First-principles data

Task: estimate the r2SCAN result for neutral Fe_{Mn} in MnFeNi [No. 156] (27-atom supercell, elemental reference states) (remark: doubtful: it includes the strain energy of another functional's geometry).
Answer: formation energy -2.72 eV

Q: What does PET-MAD-S 1.6 (machine-learned potential) give for neutral V_{Si} in Ta2Si (ditantalum silicide) [No. 140] (24-atom simulation cell, Ta-rich chemical potentials)?
A: The formation energy is 1.31 eV.

Task: estimate the SevenNet-0+D3(BJ) (machine-learned potential) result for neutral O_{i} in Sc2InN3 [No. 139] (30-atom supercell, elemental reference states).
Answer: formation energy 0.77 eV

Q: What does MACE-MPA-0 (machine-learned potential) give for neutral H_{i} in InPS4 [No. 82] (30-atom supercell, elemental reference states)?
A: The formation energy is 0.05 eV.